Simulation summary

Within PBEsol, WNi2 in P6/mmm is found to have a bulk modulus of 281 GPa.
The (110) surface of K2NaCrH6 in Fm-3m (8.5 Å film) was studied in PBEsol+DMFT, where its largest lasting moment of a d shell in the paramagnet equals 3.326 μB and its largest instantaneous moment of a d shell equals 3.501 μB.
LaCeInGe2 in Cmmm was studied in MACE-MPA-0 (machine-learned potential), where its transverse speed of sound in a polycrystal equals 2.107 km/s and its elastic Debye temperature equals 237.3 K.
Within r2SCAN, a neutral Ir-on-U antisite (IrU) in U2IrC2 in I4/mmm (25 atoms per supercell, pure elements as reference) (remark: doubtful) is found to have a defect formation energy of 3.05 eV.